Calculations on the Ga-N pair (Ga_Al–N_i) in aluminum nitride (AlN) (charge +1, spin 1, about Cs symmetry, nucleus: N with 4 Al at 1.84 to 1.91 Å, 3.63 Å from the atom with the most spin, mean of 2 alike) with hybrid DFT (HSE06) yield a principal ¹⁴N hyperfine value (smallest in size) of 2.12 MHz, a principal ¹⁴N hyperfine value (middle in size) of 2.14 MHz, a principal ¹⁴N hyperfine value (largest in size) of 4.59 MHz and a core-polarization part of the isotropic ¹⁴N hyperfine coupling of -0.64 MHz.